First-principles data

At the GGA-PBEsol level, diffusion of S along the Σ9 (221)[1-10] symmetric tilt grain boundary of fcc Rh (remark: the same calculation in r2SCAN missed its lab check) shows a relative stability of substitutional S (energy above the lowest-energy S state there) of 0.39 eV, an energy of the S_Rh–V_Rh pair relative to the most stable S state there of 1.28 eV and an E(S interstitial or interstitialcy) − E(most stable S state there) of 0.00 eV. According to r²SCAN, S diffusion along the coincidence interface of Cu(111) with bcc Ta(110) (matched at 14:10 surface cells, rotated by 10.2°, Ta strained by 3.1% and -2.7%) (remark: this method missed its lab check; an idealized interface) has a relative stability of substitutional S (energy above the lowest-energy S state there) of 0.15 eV, an energy of the S_Cu–V_Cu pair relative to the most stable S state there of 0.10 eV and an E(S interstitial or interstitialcy) − E(most stable S state there) of 0.00 eV.